First-principles data

6R-PbI2 (R-3m) by r2SCAN+rVV10 → energy separation between the two highest valence bands 0.69 eV
Cl$_{4}$ErNa (P2/c, #13) by r2SCAN+rVV10 → hole effective mass at 20° from the a axis 2.3 m0, hole mass 20° off the ab-plane normal 10 m0, hole effective mass along [010] 17 m0
Ni$_{5}$Ti$_{3}$ (P4/mmm, #123) by r2SCAN → real part of the relative permittivity at 633 nm 19, ε″(633 nm) 21
cubic perovskite barium cerate by r2SCAN → per-atom electron population of the occupied Ba(5p) states 5.9, occupied Ba 5p band center relative to the valence band maximum -11.74 eV, per-atom electron population of the occupied Ce(5d) states 1.6, occupied Ce 5d band center relative to the valence band maximum -2.49 eV, per-atom electron population of the occupied Ce(4f) states 0.9, occupied Ce 4f band center relative to the valence band maximum -1.06 eV
CsO$_{6}$SbW (Ima2, #46) by r2SCAN → K/G 1.51, longitudinal speed of sound 5.94 km/s, S-wave velocity V$_{S}$ 3.53 km/s, average sound speed v$_{avg}$ 3.91 km/s, Debye temperature 468 K, minimal lattice thermal conductivity (k$_{min}$) 1.2 W/(m K)
Al$_{2}$CuNiRh$_{4}$ (P4/mmm, #123) by r2SCAN → unscreened Drude plasma frequency ħω_p 4.87 eV, smallest eigenvalue of the unscreened plasma frequency tensor 4.80 eV, lowest plasmon energy ħω_pl 19.22 eV, plasmonic figure of merit −ε′/ε″ at 633 nm 0.08, solar absorptance of an opaque sample 39 %, visible light transmittance of a 10 nm film 20 %
C$_{11}$H$_{8}$ClN$_{3}$O (P$\bar{1}$, #2) by r2SCAN+rVV10 → ΔE$_{hull}$ 288 meV/atom, cohesive energy (E$_{coh}$) 5.16 eV atom⁻¹, calculated density 1.60 g cm⁻³
F$_{8}$Pb$_{2}$Th (C2/m, #12) by r2SCAN+rVV10 → average Bader volume of Pb 19.4 Å^3, average Bader volume of Th 16.8 Å^3, average Bader volume of F 13.1 Å^3
C4H5AgN2 (No. 14) by r2SCAN+rVV10 shifted to the HSE06 gap → refractive index at 589 nm in a direction 14° from the a axis 1.78, refractive index n along [010] at λ = 589 nm 1.90, n(589 nm) at 18° from c 1.98
ThOs4As12 (Im-3), 189Os Mössbauer spectrum by r2SCAN → isomer shift δ at the Os site referred to the iridium-189 source 0.48 mm/s
CrDy$_{4}$Ga$_{12}$ (Im$\bar{3}$m, #229) by r2SCAN → absorption cross section per unit volume of a small sphere in water from 400 to 700 nm 12 μm²/μm³, absorption cross section per unit volume of a small sphere in water from 700 to 1350 nm 3.8 μm²/μm³
CoGaMnNb (I$\bar{4}$m2, #119) by r2SCAN (remark: metallic, and in good metals electrons carry most of the heat) → K/G 1.97, longitudinal speed of sound 5.41 km/s, S-wave velocity V$_{S}$ 2.98 km/s, average sound speed v$_{avg}$ 3.32 km/s, Debye temperature 414 K, minimal lattice thermal conductivity (k$_{min}$) 1.1 W/(m K)
Fe$_{2}$MgO$_{6}$Pd (R3, #146) by r2SCAN+U → hole effective mass in the ab plane 23 m0, effective mass of holes in the c direction 19 m0
Cl$_{8}$Co$_{2}$KSb (R$\bar{3}$, #148) by r2SCAN+U+rVV10 → valence-band separation E$_{v1}$ − E$_{v2}$ within the VBM spin channel 0.07 eV
Sr2Pd4CuGa3 (P-4m2) by r2SCAN → magnitude of the Cu quadrupole coupling constant 7.76 MHz, highest zero-field quadrupole resonance frequency of the Cu nuclei 3.88 MHz
IrO$_{9}$Sc$_{2}$Sr$_{3}$ (P$\bar{3}$m1, #164) by r2SCAN → calculated density 5.82 g cm⁻³
Sc2Ir4GaSi3 (P-4m2) by r2SCAN → minimum iridium–silicon bond distance d$_{min}$ 2.29 angstrom, minimum iridium–gallium bond distance d$_{min}$ 2.44 angstrom, minimum scandium–iridium bond distance d$_{min}$ 3.06 angstrom
CoFeMn$_{2}$ (F$\bar{4}$3m, #216) by r2SCAN → elastic tensor component C$_{11}$ 145 GPa, elastic tensor component C$_{12}$ 110 GPa, elastic tensor component C$_{44}$ 113 GPa
V$_{5}$W$_{11}$ (P4/mmm, #123) by r2SCAN → CIELAB lightness L* 79, redness (a*) 2, CIELAB b* 1, chroma C* 2
Rb$_{4}$S$_{6}$SiSn (Cm, #8) by r2SCAN+rVV10 → cell volume per atom 30.7 Å^3/atom
MnNi5Pt2 (Pbam) by r2SCAN → minimum nickel–platinum bond distance d$_{min}$ 2.55 angstrom, minimum manganese–nickel bond distance d$_{min}$ 2.58 angstrom
Ca5FeSi6O18 (P-1) by HSE06 → size of the largest magnetic moment inside any iron atomic sphere 3.52 μ_B
BaPt$_{4}$Zn$_{6}$ (P$\bar{6}$m2, #187) by r2SCAN → interband part of Im ε(ω) at a photon energy of 0.5 eV 120, interband part of Im ε(ω) at a photon energy of 0.75 eV 74, interband part of Im ε(ω) at a photon energy of 1 eV 52, interband part of Im ε(ω) at a photon energy of 1.25 eV 39, interband part of Im ε(ω) at a photon energy of 1.5 eV 30, interband part of Im ε(ω) at a photon energy of 2 eV 18
O$_{2}$Pu$_{2}$Tl (I4/mmm, #139) by r2SCAN → net magnetic moment μ 0.00 μB per atom